Computed values

* Zn2GaSn (#51): PBEsol lowest zone-center optical phonon frequency (negative if imaginary) -35.59 1/cm
* β-HgS (F-43m), +0.75% biaxial strain in the (001) plane: Stillinger-Weber (force field) E_strained − E_unstrained 0.701 meV atom⁻¹, average in-plane stress (tensile positive) 0.593 GPa
* L12-ordered AgCu3: rev-vdW-DF2 (remark: doubtful) avg. Fermi velocity vF 8.595 10⁵ m/s
* Cr4FeAl2O (#164): TASK magnetic moment per atom 1.3 μ_B/atom